DFT results

Mn4O5(OH)3 (P-1) was studied in r²SCAN+U, where its calculated density equals 4.51 g/cm3.
Within r²SCAN+U, LaNi2O3(NO2) (P-1) is found to have a calculated density of 5.18 g/cm3 and a decomposition energy ΔEd (compound minus competing phases) of 156 meV per atom.
AgSbTe (P-3m1) was studied in r²SCAN+rVV10, where its calculated density equals 7.08 g/cm3, its decomposition energy ΔEd (compound minus competing phases) equals 37 meV per atom, its cohesive energy equals 2.86 eV per atom and its electronic density of states at the Fermi level N(EF) equals 0.03 per eV per atom.
Lu6Mo2Fe9Al (P-3m1) was studied in r2SCAN meta-GGA, where its calculated density equals 9.86 g/cm3, its cohesive energy equals 4.67 eV per atom and its electronic density of states at the Fermi level N(EF) equals 0.754 per eV per atom.
Ba4CoFeN4 (P2_1/m) was studied in r2SCAN meta-GGA, where its calculated density equals 5.30 g/cm3, its cohesive energy equals 4.25 eV per atom and its electronic density of states at the Fermi level N(EF) equals 0.117 per eV per atom.
Na2FeAlMo2O10 (P-1) was studied in r²SCAN+U, where its calculated density equals 4.47 g/cm3 and its decomposition energy ΔEd (compound minus competing phases) equals 90 meV per atom.
Within r2SCAN meta-GGA, Hf6CrMn3Ga2N2 (Imma) is found to have a calculated density of 11.24 g/cm3, a decomposition energy ΔEd (compound minus competing phases) of 1 meV per atom, a cohesive energy of 5.57 eV per atom and an electronic density of states at the Fermi level N(EF) of 0.43 per eV per atom.
Within r²SCAN+rVV10, Ga2Sn2O3 (P1) is found to have a calculated density of 6.61 g/cm3, a decomposition energy ΔEd (compound minus competing phases) of 58 meV per atom, a cohesive energy of 4.55 eV per atom and an electronic density of states at the Fermi level N(EF) of 0.13 per eV per atom.
Within r²SCAN+rVV10, Ti2RuO7 (P2_1/c) is found to have a calculated density of 4.91 g/cm3, a decomposition energy ΔEd (compound minus competing phases) of 63 meV per atom, a cohesive energy of 5.99 eV per atom and an electronic density of states at the Fermi level N(EF) of 0.13 per eV per atom.
Within r²SCAN+rVV10, YRhSe3 (C2/m) (without spin polarization) is found to have a calculated density of 6.18 g/cm3 and a cohesive energy of 4.85 eV per atom.
Within r²SCAN+U, Mg11Mn7Fe2GaRhSnGe7O40 (R3m) is found to have a calculated density of 4.91 g/cm3.
BiGa3O6 (Cmc2_1) was studied in r²SCAN+rVV10, where its calculated density equals 6.65 g/cm3, its decomposition energy ΔEd (compound minus competing phases) equals 15 meV per atom and its cohesive energy equals 4.82 eV per atom.
Within r2SCAN meta-GGA, SrNi4Si (P4/nmm) is found to have a calculated density of 5.84 g/cm3, a decomposition energy ΔEd (compound minus competing phases) of 201 meV per atom, a cohesive energy of 4.32 eV per atom and an electronic density of states at the Fermi level N(EF) of 0.69 per eV per atom.
Within r²SCAN+rVV10, Ag3GaI4 (P2) is found to have a calculated density of 5.80 g/cm3, a decomposition energy ΔEd (compound minus competing phases) of 50 meV per atom, a cohesive energy of 2.60 eV per atom and an electronic density of states at the Fermi level N(EF) of 0.11 per eV per atom.
Within r2SCAN meta-GGA, Ti4CrAl3 (P4/mmm) is found to have a calculated density of 4.15 g/cm3, a decomposition energy ΔEd (compound minus competing phases) of 58 meV per atom, a cohesive energy of 4.43 eV per atom and an electronic density of states at the Fermi level N(EF) of 0.68 per eV per atom.
MnCoGa (I-4m2) was studied in r2SCAN meta-GGA, where its calculated density equals 7.03 g/cm3, its cohesive energy equals 3.54 eV per atom and its electronic density of states at the Fermi level N(EF) equals 0.345 per eV per atom.
Within r²SCAN+U, Ni3TeO6 (Pnnm) is found to have a calculated density of 6.11 g/cm3.
Sc2GeTe (R-3m) was studied in r2SCAN meta-GGA, where its calculated density equals 5.15 g/cm3, its decomposition energy ΔEd (compound minus competing phases) equals 20 meV per atom, its cohesive energy equals 4.73 eV per atom and its electronic density of states at the Fermi level N(EF) equals 0.13 per eV per atom.
Within r2SCAN meta-GGA, ZnFe2S4 (I-4) is found to have a calculated density of 3.51 g/cm3 and a cohesive energy of 3.85 eV per atom.
Within r2SCAN meta-GGA, Mn2CuAl (Fm-3m) is found to have a calculated density of 6.13 g/cm3, a decomposition energy ΔEd (compound minus competing phases) of 88 meV per atom, a cohesive energy of 3.62 eV per atom and an electronic density of states at the Fermi level N(EF) of 0.43 per eV per atom.
Zr2Mn3Ga (P6_3/mmc) was studied in r2SCAN meta-GGA, where its calculated density equals 6.79 g/cm3, its decomposition energy ΔEd (compound minus competing phases) equals 5 meV per atom, its cohesive energy equals 4.31 eV per atom and its electronic density of states at the Fermi level N(EF) equals 0.75 per eV per atom.
Within r²SCAN+U, Cs3FeI4F (Cm) is found to have a calculated density of 4.03 g/cm3 and a decomposition energy ΔEd (compound minus competing phases) of 48 meV per atom.
Ba2(C2O4)(O2) (C2/m) was studied in r2SCAN meta-GGA, where its calculated density equals 4.01 g/cm3, its decomposition energy ΔEd (compound minus competing phases) equals 540 meV per atom and its cohesive energy equals 5.55 eV per atom. Measurements on Ba2(C2O4)(O2) (witherite, Pnma) find a density of 4.3 g/cm³.
Within r2SCAN meta-GGA, AlF3 (I4_132) is found to have a calculated density of 2.25 g/cm3, a decomposition energy ΔEd (compound minus competing phases) of 138 meV per atom and a cohesive energy of 5.29 eV per atom. Experimentally, AlF3 (R-3c) has a density of 3.07 g/cm³ (288 to 298 K) and a cohesive energy of 2067.5 kJ/mol (298.15 K, enthalpy of atomisation at 298 K).